| Crystal | Space group | Functional | Remark | Orientationally averaged effective hole mass (harmonic average) [m₀] |
|---|---|---|---|---|
| K2NaOBr | No. 123 | r2SCAN | doubtful | 1.488 |